Computed values

At the DFT-PBEsol level, Zn-doped, O-deficient anatase TiO$_2$ (2 Zn_Ti + 2 V_O in 8 f.u.) (most stable arrangement identified, cell fully relaxed at 0 GPa) (remark: the same calculation in r2SCAN+rVV10 missed its lab check; the rutile cell is probably only metastable; the anatase cell is probably only metastable; the anatase cell is partly reconstructed; these methods wrongly put other TiO2 phases below rutile) shows a relative phase energy E − E(rutile) of -154.2 meV per formula unit.

At the r²SCAN+rVV10 level, Hf-doped anatase TiO$_2$ (1 Hf replacing Ti per 8 f.u.) (under stress-free conditions) (remark: this method missed its lab check; these methods wrongly put other TiO2 phases below rutile) shows a relative phase energy E − E(rutile) of -3.3 meV per formula unit.

At the DFT (LDA) level, TiO$_2$ (α-PbO$_2$ prototype, 8 f.u.) with 4 In-for-Ti and 4 Sb-for-Ti substitutions (most stable arrangement identified, cell fully relaxed at 0 GPa) (remark: the same calculation in r2SCAN+rVV10 missed its lab check; these methods wrongly put other TiO2 phases below rutile; the α-PbO2-type cell's phonons weren't tested) shows a relative phase energy E − E(rutile) of -15.6 meV per formula unit.

According to DFT (LDA), gallium- and chlorine-doped TiO$_2$ of the α-PbO$_2$ type (2 Ga in place of titanium and 2 Cl in place of oxygen in 8 formula units) (most stable arrangement identified, cell fully relaxed at 0 GPa) (remark: the same calculation in r2SCAN+rVV10 missed its lab check; the α-PbO2-type cell is partly reconstructed; these methods wrongly put other TiO2 phases below rutile; the α-PbO2-type cell's phonons weren't tested) has a relative phase energy E − E(rutile) of 1.7 meV per formula unit.

At the DFT (LDA) level, brookite TiO2 with 2 Dy for Ti and 1 O vacancy in 16 formula units (lowest arrangement found, stress-free) (remark: the same calculation in r2SCAN+rVV10 missed its lab check; the rutile cell is partly reconstructed; the rutile cell can't hold a distortion that may lower it; the brookite cell is partly reconstructed; these methods wrongly put other TiO2 phases below rutile; the brookite cell's phonons weren't tested) shows a relative phase energy E − E(rutile) of -37.7 meV per formula unit.

At the DFT-PBEsol level, brookite TiO2 with 2 Al for Ti and 2 F for O in 8 formula units (most stable arrangement identified, cell fully relaxed at 0 GPa) (remark: the same calculation in r2SCAN+rVV10 missed its lab check; these methods wrongly put other TiO2 phases below rutile; the brookite cell's phonons weren't tested) shows a relative phase energy E − E(rutile) of -16.0 meV per formula unit.

At the DFT (LDA) level, α-PbO2-type TiO2 with 4 Al for Ti and 2 O vacancies in 12 formula units (most stable arrangement identified, cell fully relaxed at 0 GPa) (remark: the same calculation in r2SCAN+rVV10 missed its lab check; the α-PbO2-type cell is probably only metastable; these methods wrongly put other TiO2 phases below rutile; the α-PbO2-type cell's phonons weren't tested) shows a relative phase energy E − E(rutile) of -26.3 meV per formula unit.

According to HSE06 on r²SCAN+rVV10 geometries, TiO$_2$ (α-PbO$_2$ prototype, 8 f.u.) with 2 La-for-Ti and 1 Mo-for-Ti substitutions (most stable arrangement identified, cell fully relaxed at 0 GPa) (remark: the same calculation in r2SCAN+rVV10 missed its lab check; the rutile cell is partly reconstructed; the α-PbO2-type cell is partly reconstructed; these methods wrongly put other TiO2 phases below rutile; the α-PbO2-type cell's phonons weren't tested) has a relative phase energy E − E(rutile) of -166.5 meV per formula unit.